DFT results

Formula	Case	Functional	Remark	Result
monoclinic-phase HfO₂(1̄11) with no adsorbates	reaction HfCp(NMe2)3 → Hf(C5H5)(NMe2)2* + NMe2* (dissociative adsorption), lateral cell area of 1.31 nm²	ωB97M-V//r²SCAN+rVV10	r2SCAN+rVV10 missed its lab check on barriers; a higher saddle may lie on the way; the saddle covers only a later part of the step; the saddle covers only part of the step; the saddle may be that of another motion	reverse barrier 1.02 eV
a rearranged form of α-cristobalite SiO2(101) with NH2, after replacing 2.5 NH2 per nm² by F	1.63 nm² cell	r²SCAN+rVV10	the surface is metastable, as it has a lower form	highest occupied energy level in the top half of the slab with respect to vacuum -6.61 eV; lowest empty level of the top half of the slab, measured from vacuum -1.18 eV